Simulation summary

Cs₂TeAt₆ (Fm3̄m, no. 225) by r²SCAN+rVV10 -> formation enthalpy -0.79 eV/atom
TlCrSnCl₆ (P312, no. 149) by r²SCAN+U+rVV10 -> formation enthalpy -1.22 eV/atom
C₁₇H₁₇N₃O₂ (Pc, no. 7) by r²SCAN+rVV10 -> formation enthalpy -0.13 eV/atom
Ge(SO₃)₂ (P2₁/c, no. 14) by r2SCAN meta-GGA -> formation enthalpy -1.30 eV/atom
C₁₇H₁₃F₅N₂O₂ (P1̄, no. 2) by r²SCAN+rVV10 -> formation enthalpy -0.40 eV/atom
LaRh₂SnP (P4/nmm, no. 129) by r2SCAN meta-GGA -> formation enthalpy -1.03 eV/atom
La₁₂Ag₅In (Immm, no. 71) by r2SCAN meta-GGA -> formation enthalpy -0.20 eV/atom
SrAu₆Ga₂ (C2/m, no. 12) by r2SCAN meta-GGA -> formation enthalpy -0.35 eV/atom
TlIrBr₆ (C2/m, no. 12) by r²SCAN+rVV10 -> formation enthalpy -0.43 eV/atom
Co₃Ni₁₂Rh (P4/mmm, no. 123) by r2SCAN meta-GGA -> formation enthalpy 0.01 eV/atom
Mg₆PtAg₅ (Cmmm, no. 65) by r2SCAN meta-GGA -> formation enthalpy -0.33 eV/atom
C₁₂H₁₈N₄O₆ (P2₁/c, no. 14) by r²SCAN+rVV10 -> formation enthalpy -0.26 eV/atom
Pd3Pt2Cu4 (C2/m) by r2SCAN meta-GGA -> formation enthalpy -0.12 eV/atom
VFe₂Pt₉ (P4/mmm, no. 123) by r2SCAN meta-GGA -> formation enthalpy -0.38 eV/atom
V₂Ru (I4/mmm, no. 139) by r2SCAN meta-GGA -> formation enthalpy -0.38 eV/atom
ZrTeS₂ (P2₁/m, no. 11) by r²SCAN+rVV10 -> formation enthalpy -1.28 eV/atom
Sc2NiSn2 (C2/m) by r2SCAN meta-GGA -> formation enthalpy -0.62 eV/atom
AcZnSnH (P3m1, no. 156) by r2SCAN meta-GGA -> formation enthalpy -0.70 eV/atom
KMnNpO₆ (P312, no. 149) by r2SCAN meta-GGA -> formation enthalpy -2.33 eV/atom
NH₄Sc(NH₃)F₄ (C2, no. 5) by r²SCAN+rVV10 -> formation enthalpy -1.76 eV/atom
RbLaPo₂ (R3̄m, no. 166) by r²SCAN+rVV10 -> formation enthalpy -1.49 eV/atom
Ca₂PbCoCl₈ (P2/m, no. 10) by r²SCAN+U+rVV10 -> formation enthalpy -1.92 eV/atom
SrZn₄Ga₃ (P4/mmm, no. 123) by r2SCAN meta-GGA -> formation enthalpy -0.26 eV/atom
BaB₂S₄ (P2₁/c, no. 14) by r2SCAN meta-GGA -> formation enthalpy -1.14 eV/atom